Simulation summary

## GeS in P6_3/mmc, hexagonal
rev-vdW-DF2 results
density of states N(E) averaged over approximately E_F ± 0.2 eV: 0.127 states/eV per atom
energy difference ΔE with respect to the Cmcm phase: 97.48 meV atom⁻¹